Computed values

## amorphous InGaZnO4, Zn atom (bonded to 4 O; 3.67 Å from the defect) at interstitial H (charge -1; as H on metal; nearest metals Ga at 1.7 Å, Zn at 1.7 Å, Ga at 3.0 Å, In at 3.3 Å and Ga at 3.4 Å)
r2SCAN results
remark: such values missed their lab check; a learned potential made the glass; the structure isn't a minimum in HSE06; usually not the lowest form at this charge
C_Q(⁶⁷Zn): 30.7 MHz
electric field gradient asymmetry parameter: 0.75